Simulation summary

- cubic CuGaNiSc in #216: revTPSS shear modulus 44 GPa, Young's modulus 120 GPa
- cubic Co₃Ni in #223: r²SCAN shear modulus 45 GPa, Young's modulus 125 GPa
- B20 CoSi in #198: r²SCAN shear modulus 133 GPa, Young's modulus 337 GPa
- vacancy-ordered double perovskite Br₆Cs₂Sn: r²SCAN+rVV10 shear modulus 8 GPa, Young's modulus 21 GPa
- cubic CaSe₄Sn₃ in #221: r²SCAN+rVV10 shear modulus 31 GPa, Young's modulus 78 GPa
- hexagonal C₂FeSc in #194: r²SCAN shear modulus 122 GPa, Young's modulus 300 GPa
- triclinic Ag₂Cu₃O₆ in #2: r²SCAN shear modulus 24 GPa, Young's modulus 66 GPa
- rhombohedral CMn₂Ti₃ in #155: r²SCAN shear modulus 73 GPa, Young's modulus 184 GPa
- orthorhombic B₄CoMn in #31: r²SCAN shear modulus 239 GPa, Young's modulus 573 GPa
- tetragonal FeSe₂ in #122: r²SCAN shear modulus 5 GPa, Young's modulus 13 GPa
- tetragonal NiO₂Rb in #122: r²SCAN shear modulus 26 GPa, Young's modulus 68 GPa
- L10 FePt in #123: r²SCAN shear modulus 89 GPa, Young's modulus 234 GPa